First-principles data

Within optB88-vdW, PoTi [P6_3/mmc] is found to have an electronic density of states near the Fermi level (within about 0.2 eV) of 0.875 states/eV per atom and a mean Fermi velocity ⟨vF⟩ of 1.890 10⁵ m/s. Within SevenNet-0 (machine-learned potential), manganese cobalt silicide (Mn5CoSi6) [Immm] (remark: not the ground state) is found to have an average volume per atom of 13.7 Å³/atom.